Computed values

TS for inward diffusion of B at Rh(110), 1.6 B/nm², most stable surface site ↔ most stable subsurface site within the top 2.15 Å | rev-vdW-DF2 | vertical offset of B above the highest atoms of the clean substrate -0.02 Å | d_min(B–Rh) 1.90 Å | Bader effective charge of B 0.54 e
atomic B on the N-terminated ε-TaN(10-11) surface, lowest-energy site at a coverage of 1.2 B/nm² | rev-vdW-DF2 | vertical offset of B above the highest atoms of the clean substrate 0.13 Å | d_min(B–N) 1.46 Å | d_min(B–Ta) 2.30 Å | Bader effective charge of B 1.05 e